Computed values

DFT-PBEsol gives trigonal GaBP₂ [P3m1, #156] (+1.6% biaxial strain in the (11-20) plane) an energy relative to the unstrained cell of 7.017 meV/atom and a mean in-plane stress, positive in tension of 4.326 GPa.

Tersoff (force field) gives wurtzite ZnO (-1.2% biaxial strain in the (10-10) plane) an energy relative to the unstrained cell of 1.939 meV/atom and a mean in-plane stress, positive in tension of -2.122 GPa.